DFT (PBEsol) predicts that Heusler GaRu$_2$Nb (remark: without LO-TO splitting) has a top optical phonon of 238 cm-1.
DFT (PBEsol) predicts that TiAl in Fd-3m has a lowest optical phonon at the zone centre (negative if imaginary) of 193.9 cm⁻¹.
r2SCAN+rVV10 gives CoIrTiGe in I$\bar{4}$m2, tetragonal (+2% uniaxial strain along [001], other dimensions held) a computed band gap of 0.00 eV.
HSE06 hybrid DFT predicts that NiZr$_2$As$_4$ in P$\bar{4}$m2, tetragonal (remark: without LO-TO splitting) has a top optical phonon of 310 cm-1.